First-principles data

low-density a-InGaZnO₄ model with ρ = 5.24 g·cm⁻³, O atom (bonded to 2 Ga and 1 Zn; to 1 In, 2 Ga and 1 Zn without the defect; 2.83 Å from the defect) at interstitial H (charge -1; as a hydroxyl; nearest metals In at 2.6 Å, Zn at 2.6 Å, Ga at 3.0 Å, Ga at 3.0 Å and Ga at 3.1 Å) | HSE06 on r²SCAN geometries (remark: such values missed their lab check; a learned potential made the glass; metals trap two of the electrons, and in HSE06 such forms are almost never as stable as charge +1) | electric quadrupole coupling constant C_Q of the O-17 nucleus 4.96 MHz